Simulation summary

- tetragonal CoPd4Al5 in P4/mmm: GGA-PBEsol density of states within about 0.2 eV of the Fermi level 0.353 states/eV per atom, spin polarisation near the Fermi level -0.10 %, largest spin moment on one atom 0.620 μB